{"formula": "orthorhombic BPt3", "sg": "#44", "xc": "r²SCAN", "D(EF) with spin-orbit interaction [per eV per atom]": 0.45, "cohesion energy calculated with SO coupling [eV per atom]": 5.55}
{"formula": "tetragonal AgSc2Ta", "sg": "#123", "xc": "r²SCAN", "reflectance at a wavelength of 450 nm [%]": 50, "reflectance at a wavelength of 550 nm [%]": 58, "reflectance at a wavelength of 633 nm [%]": 58, "reflectance at a wavelength of 650 nm [%]": 60}
{"formula": "VF4", "sg": "Pbam", "xc": "r²SCAN+U+rVV10", "mean V spin magnetic moment including the spin polarization it induces [μB]": 1}
{"formula": "HfZr8", "sg": "P6/mmm", "xc": "r²SCAN", "imaginary part of the interband dielectric function at 0.5 eV": 63, "imaginary part of the interband dielectric function at 0.75 eV": 48, "imaginary part of the interband dielectric function at 1 eV": 38, "imaginary part of the interband dielectric function at 1.25 eV": 34, "imaginary part of the interband dielectric function at 1.5 eV": 28, "imaginary part of the interband dielectric function at 2 eV": 24}
{"formula": "tetragonal IrMnRh2", "sg": "#139", "xc": "r²SCAN", "optical dielectric constant (real part, 633 nm)": -10, "imaginary part of the dielectric constant at a wavelength of 633 nm": 45}
{"formula": "orthorhombic VZn5Zr6", "sg": "#65", "xc": "r²SCAN", "average QTAIM charge of Zr [e]": 1.03, "average QTAIM charge of V [e]": -0.50, "average QTAIM charge of Zn [e]": -1.14}
{"formula": "orthorhombic Ba6O16Rh5", "sg": "#64", "xc": "r²SCAN", "volume magnetization μ0M [T]": 0.088, "spin polarization at EF [%]": -94}
{"formula": "orthorhombic BiEuSb", "sg": "#63", "xc": "r²SCAN+rVV10", "bismuth 6p band centre (filled states only, Fermi level at zero) [eV]": -2.46, "5s-projected electron count per Sb site in the occupied bands": 1.6, "antimony 5s band centre (filled states only, Fermi level at zero) [eV]": -9.48, "5p-projected electron count per Sb site in the occupied bands": 3.3, "antimony 5p band centre (filled states only, Fermi level at zero) [eV]": -2.94}